Computed values

intermediate that forms when the F⁻ ion cleaves the Y–O bond of an aqueous YCl2(H2O)-OY(OH)2(H2O) cluster representing Y2O3, 3 further explicit waters, etchant at 1 mol/L, a path on which the metal first binds the new group; at this point: with the bond whole and a new group other than water on the metal; ωB97M-V/SMD//B3LYP-D4; WBI of the Y–O bond to the leaving group: 0.45; intrinsic atomic orbital (IAO) charge on the Y center: 1.22 e; partial charge on the leaving oxygen from intrinsic atomic orbital analysis: -0.84 e; new-bond Y–F Wiberg index: 0.54
intermediate in the aqueous cleavage of the Y-O bond of Y(OH)F(H2O)-OY(OH)2(H2O) (a cluster model of Y2O3) by H2O2 (keeping its O-O bond), 3 further explicit waters, etchant at 1 mol/L, a path on which the metal first binds the new group; at this point: with the bond whole and a new group other than water on the metal; ωB97M-V/SMD//B3LYP-D4; WBI of the Y–O bond to the leaving group: 0.41; intrinsic atomic orbital (IAO) charge on the Y center: 1.43 e; partial charge on the leaving oxygen from intrinsic atomic orbital analysis: -0.87 e